Task: estimate the PBEsol ΔSCF on HSE06 geometries result for an N atom (bonded to 2 Al at 1.84 to 1.96 Å and 2 Ga at 1.90 to 1.91 Å; 4.6 Å from the defect's centre; 1.3 Å into the Al0.25Ga0.75N from the interface at the N face (000-1) of Al0.25Ga0.75N) at an N vacancy (charge +2; spin moment 1 μB; 5.8 Å into the Al0.25Ga0.75N from the interface at the N face (000-1) of Al0.25Ga0.75N) in a stack of Si3N4 on the polar faces of Al0.25Ga0.75N (remark: atoms' shifts narrowly missed their lab check; one small model of the interface; the mean of any spin-split line).
Answer: N 1s binding energy shift with respect to the same atom without the defect 1.43 eV

Task: estimate the r2SCAN ΔSCF on r2SCAN+rVV10 geometries result for an N atom (in C2H6N; bonded to 2 C, and to 3 Ta of the surface) of reacted SiMe2(NMe2)2 (split into C4H12NSi (on Ta) and C2H6N (on Ta)) on bare θ-TaN(0001), ending in Ta (at a coverage of 1.12/nm²) (remark: not checked against measurements; the surface is metastable, as it has a lower form; other products may be lower).
Answer: vacuum-referenced N 1s binding-energy shift (work function of the adsorbate-free surface added) vs. gas-phase SiMe2(NMe2)2 (N bonded to 2 C and Si) 0.86 eV, initial-state part of the N 1s shift (relative to N bonded to 2 C and Si in gaseous SiMe2(NMe2)2, after adding the adsorbate-free surface's work function) 3.89 eV and final-state (screening) part of the N 1s shift (relative to N bonded to 2 C and Si in gaseous SiMe2(NMe2)2, after adding the adsorbate-free surface's work function) -3.03 eV

Q: What does PBEsol ΔSCF on r2SCAN+rVV10 geometries give for an N atom (in C6H18N3Ti; bonded to 2 C and Ti; accepting an H bond from O; one of 3 alike) of the adsorbed product of the step O-H* + Ti(NMe2)4 → O-Ti(NMe2)3* + HNMe2 on Ge(100)-(2×1) slab with one OH at the same end of every dimer in a row and one H at the opposite end (at a coverage of 0.78/nm²) (remark: not checked against measurements; the product may have lower forms)?
A: The N 1s binding energy shift relative to N bonded to 2 C and Ti in gas-phase TDMAT is -0.39 eV.

Q: What does RPBE ΔSCF on r2SCAN+rVV10 geometries give for an N atom (bonded to 2 C and W, and to Ru of the surface) of intact adsorbed W(NtBu)2(NMe2)2 on clean (0001) surface of ruthenium (at a coverage of 0.63/nm²) (remark: not checked against measurements; partly dissociated, with a bond stretched by over 18%; at best metastable, as a reacted form is lower)?
A: The core-level N 1s binding-energy shift (relative to N bonded to 2 C and W in gaseous W(NtBu)2(NMe2)2, after adding the adsorbate-free surface's work function) is -0.32 eV.

Task: estimate the r2SCAN ΔSCF on HSE06 geometries result for an N atom (bonded to 2 Si at 1.73 Å and 1 Ga at 1.94 Å; 2.6 Å from the defect's centre; 1.2 Å into the amorphous Si3N4 from the interface at the Ga face (0001) of GaN) at an N vacancy (charge 0; spin moment 1 μB; 3.4 Å into the amorphous Si3N4 from the interface at the Ga face (0001) of GaN) in a stack of Si3N4 on the polar faces of GaN (remark: atoms' shifts narrowly missed their lab check; one small model of the interface; the mean of any spin-split line).
Answer: N 1s binding energy shift with respect to the same atom without the defect 0.16 eV

Task: estimate the RPBE ΔSCF on r2SCAN+rVV10 geometries result for an N atom (bonded to O and Co) of intact adsorbed Co(CO)3(NO) on clean (111) surface of iridium (at a coverage of 0.98/nm²) (remark: not checked against measurements; at best metastable, as a reacted form is lower).
Answer: N 1s CLS with the bare substrate's work function added, vs. gaseous Co(CO)3(NO) (N site bonded to O and Co) -2.60 eV

Task: estimate the r2SCAN ΔSCF result for the Sc_{Al}–Si_{Al} pair in aluminum nitride AlN (charge -1, atom: N with 1 Si at 1.78 Å, 2 Al at 1.84 to 1.85 Å and 1 Sc at 2.14 Å, 1.8 Å from the defect) (remark: such values missed their lab check).
Answer: N 1s core-level shift relative to the perfect crystal -0.93 eV, N 1s initial-state CLS vs. defect-free bulk -0.65 eV and screening contribution to the N 1s binding-energy shift with respect to the pristine crystal -0.28 eV

Task: estimate the PBEsol ΔSCF on r2SCAN+rVV10 geometries result for an N atom (bonded to 2 C and Hf, and to Hf of the surface; one of 2 alike) of intact adsorbed Hf(NMe2)4 on hydroxylated monoclinic HfO2(001), with 7.6 bridging OH per nm² (coverage 0.95 per nm²) (remark: not checked against measurements; at best metastable, as a reacted form is lower).
Answer: core-level shift (CLS) of N 1s referenced to the N atom with 2 C and one Hf as nearest neighbors in an isolated Hf(NMe2)4 molecule -0.33 eV

Task: estimate the r2SCAN ΔSCF on r2SCAN+rVV10 geometries result for an N atom (in C11H24N3Zr; bonded to H, 2 C and Zr; donating an H bond to O) of reacted ZrCp(NMe2)3 (turned into C11H24N3Zr (with H from the slab, on O)) on (101) face of alpha-cristobalite SiO2 carrying 4.9 hydroxyls per square nanometre as single silanols (at a coverage of 0.61/nm²) (remark: not checked against measurements; other products may be lower).
Answer: N 1s core-level shift (CLS) vs. gas-phase CpZr(NMe2)3 N bonded to 2 C and Zr, mean of 3 alike atoms 2.57 eV, initial-state part of the N 1s shift (relative to N bonded to 2 C and Zr in gaseous ZrCp(NMe2)3, a mean over 3 such atoms) 2.46 eV and final-state (screening) part of the N 1s shift (relative to N bonded to 2 C and Zr in gaseous ZrCp(NMe2)3, a mean over 3 such atoms) 0.11 eV

Q: What does PBEsol ΔSCF on HSE06 geometries give for an N atom (bonded to 1 H at 1.00 Å and 3 Ga at 1.95 Å; bonded to the added H; 1.2 Å into the Al0.25Ga0.75N from the interface at the Ga face (0001) of GaN) at interstitial H (charge +1; 0.2 Å into the Al0.25Ga0.75N from the interface at the Ga face (0001) of GaN) in a stack of pseudomorphic Al0.25Ga0.75N/GaN(0001) (remark: atoms' shifts narrowly missed their lab check; one small model of the interface; the alloy is an ordered stand-in)?
A: The N 1s binding energy shift with respect to the same atom without the defect is 1.09 eV, the N 1s binding-energy shift excluding final-state screening, vs. the same atom with no defect is 0.71 eV and the N 1s chemical shift due to final-state effects, relative to the same atom in the defect-free system is 0.38 eV.

Q: What does PBEsol ΔSCF on r2SCAN+rVV10 geometries give for an N atom (bonded to 2 C and Zr, and to Mg of the surface; N-C 1.46 Å, N-Zr 2.17 Å, N-surface Mg 2.29 Å; one of 2 alike) of intact adsorbed Zr(NMe2)4 on clean MgO(100) slab (at a coverage of 0.71/nm²) (remark: not checked against measurements)?
A: The core-level shift (CLS) of N 1s relative to N with 2 C and one Zr as bonded neighbours in the isolated Zr(NMe2)4 molecule is -0.53 eV.

Q: What does HSE06 ΔSCF on r2SCAN+rVV10 geometries give for an N atom (in C6H17HfN2O; bonded to 2 C and Hf; accepting an H bond from O; one of 2 alike) of the adsorbed product of the step O-Hf(NEtMe)3* + H2O → O-Hf(NEtMe)2(OH)* + HNEtMe (earlier: Hf(NEtMe)4 binds at O-H and loses NEtMe as HNEtMe) on (0001) face of hexagonal-phase La2O3 after hydroxylation, with OH at an areal density of 10.0 nm⁻² (at a coverage of 0.83/nm²) (remark: not checked against measurements; one of several forms of this termination; the surface is metastable, as it has a lower form; the product may have lower forms; a little less sure, as it converged slowly)?
A: The binding-energy offset of the N 1s photoemission line from that of N bonded to one Hf and 2 C in Hf(NMeEt)4 gas is -1.82 eV.

Q: What does r2SCAN ΔSCF on r2SCAN+rVV10 geometries give for an N atom (bonded to H and 2 C, and to Co of the surface) of intact adsorbed HNMe2 on clean (0001) surface of cobalt (at a coverage of 1.19/nm²) (remark: not checked against measurements)?
A: The core-level N 1s binding-energy shift (relative to N bonded to H and 2 C in gaseous HNMe2, after adding the adsorbate-free surface's work function) is -0.02 eV, the initial-state part of the N 1s shift (relative to N bonded to H and 2 C in gaseous HNMe2, after adding the adsorbate-free surface's work function) is 2.83 eV and the final-state (screening) part of the N 1s shift (relative to N bonded to H and 2 C in gaseous HNMe2, after adding the adsorbate-free surface's work function) is -2.85 eV.

Q: What does PBEsol ΔSCF on r2SCAN+rVV10 geometries give for an N atom (in C6H18N3Zr; bonded to 2 C and Zr) of the adsorbed product of the step Zr(NMe2)4 → Zr(NMe2)3* + NMe2* on bare wurtzite ZnO(10-10) (coverage 0.75 per nm²) (remark: not checked against measurements; the product may have lower forms)?
A: The core-level shift (CLS) of N 1s relative to N with 2 C and one Zr as bonded neighbours in the isolated Zr(NMe2)4 molecule is 0.36 eV.

Q: What does r2SCAN ΔSCF on r2SCAN+rVV10 geometries give for an N atom (bonded to 2 C and Sn; N-C 1.44 Å, N-Sn 2.02 Å) of intact adsorbed Sn(NMe2)4 on clean TiN(100) slab (at a coverage of 0.86/nm²) (remark: not checked against measurements; at best metastable, as a reacted form is lower; the hole is probably overscreened in this small cell; a charge-transfer final state, so the main line may lie higher)?
A: The work-function-corrected N 1s binding energy shift (adsorbate-free surface Φ added) from N bonded to 2 C and Sn in tetrakis(dimethylamido)tin(IV) vapour is -1.13 eV and the final-state (screening) part of the N 1s shift (relative to N bonded to 2 C and Sn in gaseous Sn(NMe2)4, after adding the adsorbate-free surface's work function) is -1.47 eV.

Q: What does HSE06 ΔSCF on r2SCAN geometries give for the Ge_{Si}–V_{N} pair in β-Si3N4 (charge +3, on the N site with 3 Si at 1.73 Å, atom: N with 1 Ge at 1.75 Å and 2 Si at 1.76 Å, 1.8 Å from the defect) (remark: such values missed their lab check)?
A: The ΔEB(N 1s) relative to the same site in the perfect lattice is 2.19 eV and the N 1s XPS chemical shift vs. the mean of all nitrogen sites in the defect-free crystal is 2.29 eV.

Q: What does r2SCAN ΔSCF give for the point defect Re_{Ga} in gallium nitride GaN (charge +4, atom: N with 1 Re at 1.83 Å and 3 Ga at 2.14 Å, 1.8 Å from the defect) (remark: such values missed their lab check; less sure, as charge may have moved towards the hole)?
A: The N 1s core-level shift relative to the perfect crystal is 2.86 eV and the screening contribution to the N 1s binding-energy shift with respect to the pristine crystal is -0.45 eV.

Task: estimate the PBEsol ΔSCF on r2SCAN+rVV10 geometries result for an N atom (in C11H22HfN3; bonded to 2 C and Hf, and to Ru of the surface) of reacted HfCp(NMe2)3 (split into C11H22HfN3 (on Al and Ru) and H (on Ru)) on clean RuAl(110) slab (at a coverage of 1.00/nm²) (remark: not checked against measurements; other products may be lower).
Answer: core-level N 1s binding-energy shift (relative to N bonded to 2 C and Hf in gaseous HfCp(NMe2)3, a mean over 3 such atoms, after adding the adsorbate-free surface's work function) 0.18 eV

Q: What does PBEsol ΔSCF on r2SCAN geometries give for an N atom (bonded to 5 Ti at 2.10 to 2.18 Å and 1 Hf at 2.17 Å; 3.0 Å from the defect's centre; in the electrode's outer plane) at an N vacancy (in the electrode's outer plane) in a stack of monoclinic HfO2(010) slab contacted on both sides by TiN(001) (remark: atoms' shifts narrowly missed their lab check; one small model of the interface; the stack has a lower, rebuilt form)?
A: The N 1s binding energy shift with respect to the same atom without the defect is 0.20 eV, the N 1s binding-energy shift excluding final-state screening, vs. the same atom with no defect is 0.15 eV and the N 1s chemical shift due to final-state effects, relative to the same atom in the defect-free system is 0.05 eV.

Task: estimate the r2SCAN ΔSCF on HSE06 geometries result for an N atom (bonded to 2 Si at 1.69 to 1.75 Å and 1 Al at 1.76 Å; bonded to the added Al; 3.0 Å into the amorphous Si3N4 from the interface) at a Si dangling bond (backed by three N) with Al in place of the Si (charge 0; 1.8 Å into the amorphous Si3N4 from the interface) in a stack of SiO2/Si3N4 interface (remark: atoms' shifts narrowly missed their lab check; one small model of the interface).
Answer: ΔEB(N 1s) referenced to the average line position inside the a-Si3N4 layer without the defect -0.45 eV

Task: estimate the PBEsol ΔSCF on r2SCAN+rVV10 geometries result for an N atom (bonded to H, N and C, and to Cu of the surface) of intact adsorbed tBuNHNH2 on clean (111) surface of copper (at a coverage of 1.14/nm²) (remark: not checked against measurements).
Answer: core-level N 1s binding-energy shift (relative to N bonded to H, N and C in gaseous tBuNHNH2, after adding the adsorbate-free surface's work function) 0.26 eV

Q: What does RPBE ΔSCF on r2SCAN+rVV10 geometries give for an N atom (bonded to 2 C and Hf; one of 2 alike) of intact adsorbed Hf(NMe2)4 on clean (111) surface of platinum (at a coverage of 0.94/nm²) (remark: not checked against measurements)?
A: The N 1s core-level shift relative to N bonded to 2 C and Hf in gas-phase Hf(NMe2)4 (adsorbate-free surface's work function added) is 0.05 eV.

Task: estimate the r2SCAN ΔSCF on r2SCAN+rVV10 geometries result for an N atom (in a molecule with no bond to the surface; bonded to C and Mo; one of 2 alike) of intact adsorbed Mo(NtBu)2(NMe2)2 on surface-hydroxylated (0001) α-Al2O3 (areal density of bridging OH = 15.3 nm⁻²) (at a coverage of 0.73/nm²) (remark: not checked against measurements).
Answer: core-level N 1s binding-energy shift (relative to N bonded to C and Mo in gaseous Mo(NtBu)2(NMe2)2) -0.61 eV, initial-state part of the N 1s shift (relative to N bonded to C and Mo in gaseous Mo(NtBu)2(NMe2)2) 0.02 eV and final-state (screening) part of the N 1s shift (relative to N bonded to C and Mo in gaseous Mo(NtBu)2(NMe2)2) -0.63 eV

Task: estimate the r2SCAN ΔSCF on r2SCAN+rVV10 geometries result for an N atom (bonded to 2 C and Ta; one of 4 alike) of intact adsorbed Ta(NMe2)5 on clean GaAs(110) slab (at a coverage of 0.74/nm²) (remark: not checked against measurements).
Answer: shift of the N 1s binding energy relative to N bonded to 2 C and Ta in gaseous Ta(NMe2)5, mean over 5 alike atoms -0.03 eV, initial-state N 1s binding energy shift vs. N bonded to 2 C and Ta in gas-phase Ta(NMe2)5, mean of 5 such atoms 1.33 eV and final-state (screening) part of the N 1s shift relative to N bonded to 2 C and Ta in gaseous Ta(NMe2)5, a mean over 5 such atoms -1.36 eV